r2SCAN meta-GGA predicts that Ca$_{4}$HfAs$_{4}$ (space group Cc, monoclinic) has a ρ$_{calc}$ of 4.42 g/cm^3, an energy above the lowest-energy combination of other phases of 86 meV atom⁻¹ and a cohesive energy of 4.19 eV atom⁻¹.

When CaSiF6 (phase not stated) is measured, the density is 2.662 g/cm³ (290.7 K). r2SCAN+rVV10 gives calcium fluorosilicate (space group Fm$\bar{3}$m, cubic) a ρ$_{calc}$ of 2.51 g/cm^3, an energy above the lowest-energy combination of other phases of 18 meV atom⁻¹ and a cohesive energy of 5.30 eV atom⁻¹.